Simulation summary

orthorhombic Mn₂NiSn₃ [#65] by r2SCAN => magnetic moment 0.0 μB/atom